DFT results

Compound, Case, Functional, Shortest Ni-Mo distance [Å], Bader charge of the Ni solute [e], "Expansion normal to the boundary, relative to the clean one [Å]"
Ni-decorated Σ9 (114)[11̄0] symmetric tilt grain boundary in bcc Mo, "occupying Mo lattice sites, 4.75 solutes per nm²", r2SCAN, 2.42, -0.73, -0.32